Q: What does GAM give for 2H-germanium carbide?
A: The theoretical smallest direct gap is 3.135 eV.

Q: What does HSE06+D3 give for CF5NS2 (P-1) (+1% biaxial strain in the (100) plane)?
A: The theoretical smallest direct gap is 4.834 eV.

Task: estimate the HSE06 result for AgSi2As3 (Cc).
Answer: theoretical smallest direct gap 0.561 eV

Task: estimate the B3LYP result for CaSn2Te3 (P-3m1).
Answer: theoretical smallest direct gap 1.600 eV and median energy of the optical transitions 3.587 eV